Calculations on MgBrI (space group P3m1) (+1.6% uniaxial strain along [11-20], other dimensions held) with GW (G₀W₀@PBE) yield a calculated band gap Eg of 4.84 eV.
With DFT-LDA, we obtain for 4H-Si a calculated band gap Eg of 0.44 eV. Measurements on Si (phase not stated) find a band gap of 1.12 eV (indirect, intrinsic).
Calculations on K4ZnP2 (space group R-3m) (-0.5% biaxial strain in the (0001) plane) with revPBE yield a calculated band gap Eg of 1.10 eV.
With HSEsol, we obtain for Hf2ZrTiSe8 (space group I-42m) a calculated band gap Eg of 0.98 eV.
Calculations on AgCu2Al (space group P3m1) (at 7.5 GPa) with LDA (VWN) yield a calculated band gap Eg of 0.00 eV.
With DFT (PBEsol), we obtain for InGaAsSb (space group Pmm2) (-1.5% biaxial strain in the (010) plane) a calculated band gap Eg of 0.00 eV.
With r2SCAN meta-GGA, we obtain for AgYS2 (space group R-3m) a calculated band gap Eg of 2.37 eV.
With DFT (PBE), we obtain for ordered Sn0.625Si0.375 (space group P-43m) a calculated band gap Eg of 0.00 eV.
With DFT (PBEsol), we obtain for BaZrO3 (space group Pm-3m) (on the lattice of BaMoO3) a calculated band gap Eg of 3.37 eV. Measurements on unstrained BaZrO3 (cubic perovskite, Pm-3m) find a band gap of 5.3 eV.
Calculations on hexagonal BN (+1.6% uniaxial strain along [11-20]) with DFT (PBE) yield a calculated band gap Eg of 3.37 eV. Experimentally, unstrained BN (hexagonal, P63/mmc) has a band gap of 6.4 eV (approximate).
With r2SCAN meta-GGA, we obtain for InSc2N3 (space group P-3m1) (on the lattice of YSc2N3) a calculated band gap Eg of 1.37 eV.
Calculations on ordered In0.25Al0.75As (space group Amm2) (-0.5% biaxial strain in the (010) plane) with PBE0@PBE yield a calculated band gap Eg of 2.55 eV.